{"compound": "KNiP3O9", "space_group": "R3", "system": "neutral O vacancy (site 3 of 3), 28-atom cell", "method": "GGA-PBE", "net μ_spin per cell [μB]": 4, "maximum site-projected spin moment [μB]": 1.652}